{"formula": "HfWSi", "sg": "Pnma", "xc": "r2SCAN, for the best-conducting or the mean polarisation", "remark": "above a zero of ε1 at 1.45 eV that is too damped to count", "Epl of the lowest plasmon mode (best-conducting or average polarization) [eV]": 21.52}
{"formula": "SrTl5", "sg": "Cmmm", "case": "wavelength: 532, thickness: 10", "xc": "PBEsol, for the best-conducting or the mean polarisation", "Epl of the lowest plasmon mode (best-conducting or average polarization) [eV]": 9.96}
{"formula": "BaMg4P", "sg": "Cmmm", "xc": "r2SCAN, for the best-conducting or the mean polarisation", "Epl of the lowest plasmon mode (best-conducting or average polarization) [eV]": 11.13}
{"formula": "Pd4PbAs3", "sg": "Imm2", "xc": "r2SCAN, for the best-conducting or the mean polarisation", "remark": "above a zero of ε1 at 8.96 eV that is too damped to count", "Epl of the lowest plasmon mode (best-conducting or average polarization) [eV]": 16.67}
{"formula": "LuMgPd2", "sg": "R-3m", "xc": "r2SCAN, for the best-conducting or the mean polarisation", "Epl of the lowest plasmon mode (best-conducting or average polarization) [eV]": 13.07}
{"formula": "MgZrSi", "sg": "Pnma", "case": "wavelength: 633, thickness: 10", "xc": "PBEsol, for the best-conducting or the mean polarisation", "Epl of the lowest plasmon mode (best-conducting or average polarization) [eV]": 15.82}
{"formula": "CaBe2Ge2", "sg": "P4/nmm", "xc": "r2SCAN, for the best-conducting or the mean polarisation", "Epl of the lowest plasmon mode (best-conducting or average polarization) [eV]": 15.56}
{"formula": "SrPdCd2", "sg": "Cmcm", "case": "wavelength: 532, thickness: 10", "xc": "PBEsol, for the best-conducting or the mean polarisation", "Epl of the lowest plasmon mode (best-conducting or average polarization) [eV]": 7.90}
{"formula": "Na4BaTe2", "sg": "R-3m", "xc": "r2SCAN+rVV10, for the best-conducting or the mean polarisation", "remark": "above a zero of ε1 at 0.19 eV that is too damped to count", "Epl of the lowest plasmon mode (best-conducting or average polarization) [eV]": 1.53}
{"formula": "Ca2BrF2", "sg": "P4mm", "xc": "r2SCAN, for the best-conducting or the mean polarisation", "Epl of the lowest plasmon mode (best-conducting or average polarization) [eV]": 1.56}
{"formula": "ZrCuSiP", "sg": "P4/nmm", "case": "wavelength: 633, thickness: 10", "xc": "r2SCAN, for the best-conducting or the mean polarisation", "Epl of the lowest plasmon mode (best-conducting or average polarization) [eV]": 18.91}
{"formula": "BaMg3Cd2", "sg": "P6/mmm", "case": "wavelength: 800, thickness: 10", "xc": "PBEsol, for the best-conducting or the mean polarisation", "Epl of the lowest plasmon mode (best-conducting or average polarization) [eV]": 8.37}
{"formula": "YAu2", "sg": "I4/mmm", "xc": "r2SCAN, for the best-conducting or the mean polarisation", "Epl of the lowest plasmon mode (best-conducting or average polarization) [eV]": 10.89}
{"formula": "BaCd2Pb2", "sg": "I4/mmm", "case": "wavelength: 532, thickness: 10", "xc": "PBEsol, for the best-conducting or the mean polarisation", "Epl of the lowest plasmon mode (best-conducting or average polarization) [eV]": 9.15}
{"formula": "ScRh4Ir", "sg": "C2/m", "xc": "r2SCAN, for the best-conducting or the mean polarisation", "Epl of the lowest plasmon mode (best-conducting or average polarization) [eV]": 10.02}
{"formula": "LuSe2S", "sg": "Cmcm", "xc": "r2SCAN, for the best-conducting or the mean polarisation", "Epl of the lowest plasmon mode (best-conducting or average polarization) [eV]": 3.64}